third intermediate in the aqueous cleavage of the B-N bond of B(NH2)2-NHB(NH2)2 (a cluster model of boron nitride) by HF2⁻, 3 further explicit waters, etchant at 1 mol/L, associative path; at this point: adduct by B3LYP-D4/C-PCM -> B–N_LG distance (LG: leaving group) 1.629 angstrom, new B–F bond length 1.470 angstrom, ∠(new ligand–central atom–leaving group) 102 degrees
amorphous gallium zinc oxide with an atomic Ga:Zn ratio of 5:1, Ga atom (neighbours O at 1.87, 1.92, 1.96 and 1.97 Å; H at 1.69 Å; nearest metal Zn at 2.77 Å; 1.69 Å from the defect) at an O vacancy holding two H (charge 0; as two H on metals; the missing O was bonded to 3 Ga; nearest metals Ga at 1.8 Å, Ga at 2.1 Å, Ga at 2.2 Å, Ga at 3.1 Å and Zn at 3.4 Å) by LAK ΔSCF on r²SCAN geometries (remark: not checked against measurements; a learned potential made the glass) -> Ga 2p core-level shift (CLS) from the mean Ga binding energy in the pristine film -0.02 eV
protolytic elimination of HF from InHF<sub>2</sub> + H<sub>2</sub> to form InH<sub>2</sub>F in the gas phase by PW6B95-D3(BJ)//ωB97X-D3(BJ) -> molar reaction enthalpy Δ<sub>r</sub>H at T = 298 K 44.8 kJ mol⁻¹
gas-phase reaction of Ta((CH<sub>3</sub>)<sub>3</sub>CN)(N(CH<sub>3</sub>)<sub>2</sub>)3 with SiH<sub>2</sub>Cl<sub>2</sub> giving Ta((CH<sub>3</sub>)<sub>3</sub>CN)(N(CH<sub>3</sub>)<sub>2</sub>)2(SiHCl<sub>2</sub>) and HN(CH<sub>3</sub>)<sub>2</sub> by PBE0-D3(BJ)//ωB97X-D3(BJ) (remark: not checked against measurements) -> Δ‡H at 298 K (singlet PES, referenced to separated reactants) 69.8 kJ mol⁻¹
amorphous In<sub>2</sub>O<sub>3</sub>, In atom (bonded to 5 O; 3.25 Å from the defect) at interstitial H (charge -1; as a hydroxyl; nearest metals In at 2.5 Å, In at 2.6 Å, In at 2.6 Å, In at 2.7 Å and In at 3.0 Å) by r²SCAN (remark: such values missed their lab check, which had only other elements; a learned potential made the glass; it may ionize in a larger cell; metals trap two of the electrons, and in HSE06 such forms are almost never as stable as charge +1; includes a lasting rearrangement of the glass) -> ¹¹⁵In NQCC (C_Q) 244 MHz, η<sub>Q</sub> 0.49
cleavage of the Si–Si bond in the Si cluster model SiH<sub>2</sub>(SiH<sub>3</sub>)-SiH<sub>3</sub> by aqueous F⁻, 2 further explicit waters, etchant at 1 mol/L, associative path by r²SCAN-D4/SMD//B3LYP-D4 (remark: this method missed its lab check) -> G(reactant complex) − G(separated reactants) at 25 °C 27.6 kJ mol⁻¹, free energy of the Si–F bond-forming transition state TS1 relative to the isolated reactants at 25 °C 49.0 kJ mol⁻¹, free-energy difference at 25 °C (first intermediate, an adduct, minus separated reactants) 40.4 kJ mol⁻¹, Gibbs free energy of the second intermediate (bond cleaved, new group on the central atom) relative to the separated reactants at 25 °C 86.1 kJ mol⁻¹, G(TS3) − ΣG(isolated reactants) for Si–O bond making with H transfer at 25 °C 79.0 kJ mol⁻¹, product-complex free energy at 25 °C, referenced to the free reactants -29.2 kJ mol⁻¹
Ru substitution for Si at the Σ11 (113)[1-10] symmetric tilt GB in fluorite NiSi<sub>2</sub>, one solute atom per 0.72 nm² by RPBE (remark: not checked against measurements; the cut leaves faces that lie above the crystal's plain ones) -> Rice-Wang embrittlement energy per solute atom, signed negative for embrittlers and positive for cohesion enhancers, solute at its lowest-energy site on either fracture surface 0.68 eV
Si<sub>4</sub>O<sub>5</sub>N<sub>2</sub>-on-silicon system with (001) substrate orientation, added F atom (bonded to 1 Si at 1.60 Å; 0.3 Å into the amorphous Si4O5N2 from the interface) at a Si dangling bond (backed by three Si, a model of the Pb1 centre) with added F (charge 0; 0.4 Å into the Si from the interface) in a stack by r²SCAN ΔSCF on HSE06 geometries (remark: atoms' shifts narrowly missed their lab check; one small model of the interface) -> F 1s BE (vs. Si VBM, calibrated to one measured peak) 685.13 eV